Simulation summary

Within LAK on r2SCAN geometries, an O atom (bonded to 1 In, 1 Ga and 1 Zn at 1.82 to 2.09 Å) in amorphous InGaZnO₄ with a low mass density of 5.53 g cm⁻³ (quenched structure 3, no defects) (remark: such values missed their lab check; a learned potential made the glass) is found to have a ¹⁷O C_Q of 4.49 MHz.